Q: What does r²SCAN ΔSCF on r²SCAN+rVV10 geometries give for an Al atom (in C4H10AlO; bonded to O and C, and to 3 O of the surface) of the adsorbed product of the step O-H* + AlMe2(OiPr) → O-AlMe(OiPr)* + CH4 on hydroxylated α-Al2O3(0001), with 15.3 bridging OH per nm² (coverage 0.73 per nm²) (remark: its lab check passed, but had no case like this; its calibration, in a metal, may not carry over; the product may have lower forms)?
A: The Al 2p3/2 binding energy (referenced to the vacuum level of the adsorbate-free surface, calibrated to one measured line) is 77.53 eV.